DFT results

r²SCAN+D3(BJ) run on Hf₃STe₅ (No. 156), Se_{Te} defect (site 5 of 5), 1/20 substitution finished: density of states within about 0.4 eV of the Fermi energy = 0.180 states/eV per atom
vdW-DF-C09 run on Ca₃Ni₄Sn₄ (No. 217), neutral Ca_{Sn} defect, periodic cell with 33 atoms finished: density of states within about 0.4 eV of the Fermi energy = 0.629 states/eV per atom
OFR2 run on NiAs-type PtSn (No. 194) finished: density of states within about 0.4 eV of the Fermi energy = 0.363 states/eV per atom
HISS run on Sn₄PSe₃(100) slab (No. 139), 14.5-Å-thick slab (remark: doubtful: it includes the strain energy of another functional's geometry) finished: surface formation energy = 0.18 J m⁻²